formula & symmetry & expt. & theory & remark & result \\
\hline
Cu2CdSiTeSe3 & Cm & - & HSE06 & - & calculated minimum direct band gap 1.42 eV; bandgap calculated with spin–orbit coupling (SOC) 1.29 eV \\
CsCu$_3$O$_2$(0001) & P$\bar{3}$m1 & - & r²SCAN & may be polar & specific surface energy 0.65 J m-2 \\
LiO$_2$V & I4$_1$/amd & LiO2V (R-3m): density = 4.4 g/cm³ & r²SCAN & - & mass density 4.39 g/cm^3; energy of cohesion 5.51 eV/atom; electronic DOS g(E$_F$) 0.31 per eV per atom \\
Ga$_{12}$K$_4$P$_{10}$Zn(100) & I$\bar{4}$3m & - & r²SCAN & - & specific surface energy 0.89 J m-2 \\